Computed values

La2FeGe4 (Amm2) was studied in DFT (r2SCAN), where its electronic density of states near the Fermi level (within about 0.4 eV) equals 0.447 states/eV per atom, its spin polarisation in the vicinity of the Fermi level equals -23.81 % and its highest spin magnetic moment among all atomic sites equals 2.448 μ_B.

Within HISS, Sr3NiAl3Ge2 (P-62m) is found to have an electronic density of states near the Fermi level (within about 0.4 eV) of 0.348 states/eV per atom, a GH of 40.39 GPa, a Hill-averaged Young's modulus of 98.56 GPa, a C11 of 93.13 GPa, a C12 of 33.40 GPa and a C13 of 39.63 GPa.

A Pd-for-Ni substitution (Pd_Ni) (next to 12 Ni) in Ni3Cu3Al2 (P3m1) (with 16.7% palladium) was studied in WC, where its electronic density of states near the Fermi level (within about 0.4 eV) equals 0.797 states/eV per atom, its spin polarisation in the vicinity of the Fermi level equals -26.08 %, its net magnetic moment of the simulation cell (spin only) equals 1.827 μ_B and its highest spin magnetic moment among all atomic sites equals 0.612 μ_B.

Within OFR2, neutral antisite vanadium on the Ge sublattice in V6Ge2P (P31m) (27-atom supercell) is found to have an electronic density of states near the Fermi level (within about 0.4 eV) of 0.767 states/eV per atom.

Within hybrid DFT (HSE06), a Te-for-S substitution (Te_S) (next to 1 Cu, 1 Mn and 2 Zr) in CuMnZrS4 (Imma) (1-in-16 replacement) is found to have an electronic density of states near the Fermi level (within about 0.4 eV) of 0.211 states/eV per atom, a spin polarisation in the vicinity of the Fermi level of 89.20 %, a net magnetic moment of the simulation cell (spin only) of 16 μ_B and a highest spin magnetic moment among all atomic sites of 4.317 μ_B.

Ta2PtAl3 (P63/mmc) was studied in DFT (LDA), where its electronic density of states near the Fermi level (within about 0.4 eV) equals 0.389 states/eV per atom.

CaCu6Si2 (P4/mmm) was studied in DFT (r2SCAN), where its electronic density of states near the Fermi level (within about 0.4 eV) equals 0.279 states/eV per atom.

Within hybrid DFT (HSE06), a neutral N interstitial defect (N_i) in CaPdIn5 (P4/mmm) (28-atom supercell) is found to have an electronic density of states near the Fermi level (within about 0.4 eV) of 0.318 states/eV per atom.

Within DFT (LDA), a neutral C self-interstitial (C_i) in Ta4Nb3VC8 (P2/m) (32-atom supercell) is found to have an electronic density of states near the Fermi level (within about 0.4 eV) of 0.360 states/eV per atom.

Within DFT (r2SCAN), a Zr-for-Hf substitution (Zr_Hf) in Sc3HfPd4 (R-3m) (1-in-4 replacement) is found to have an electronic density of states near the Fermi level (within about 0.4 eV) of 0.716 states/eV per atom.

Within hybrid DFT (HSE06), a B-for-C substitution (B_C) (site 1 of 4) in Hf7TiC8 (P4/mmm) (1-in-16 replacement) is found to have an electronic density of states near the Fermi level (within about 0.4 eV) of 0.128 states/eV per atom.

Within DFT (r2SCAN), a neutral Sc interstitial in Sc3Si5 (P31m) (24-atom cell) (remark: doubtful: the average over energy may be far from the value at the Fermi level itself, and can even change the other way) is found to have an electronic density of states near the Fermi level (within about 0.4 eV) of 0.403 states/eV per atom.

A neutral Ru vacancy in Hf2RuSi2 (C2/m) (30-atom cell) was studied in HSEsol, where its electronic density of states near the Fermi level (within about 0.4 eV) equals 0.350 states/eV per atom.

Nb3B2 (P4/mbm) was studied in r²SCAN+rVV10, where its electronic density of states near the Fermi level (within about 0.4 eV) equals 0.286 states/eV per atom.

Within DFT-PBEsol, TiCo3 (C2/m) is found to have an electronic density of states near the Fermi level (within about 0.4 eV) of 1.279 states/eV per atom, a spin polarisation in the vicinity of the Fermi level of -46.76 % and a highest spin magnetic moment among all atomic sites of 1.062 μ_B.

Within HSE12s, a Gd-for-La substitution (Gd_La) (13-fold site) in La3Zn2 (I4/mmm) (1-in-15 replacement) is found to have an electronic density of states near the Fermi level (within about 0.4 eV) of 0.772 states/eV per atom, a spin polarisation in the vicinity of the Fermi level of 2.99 %, a net magnetic moment of the simulation cell (spin only) of 7.496 μ_B and a highest spin magnetic moment among all atomic sites of 7.467 μ_B.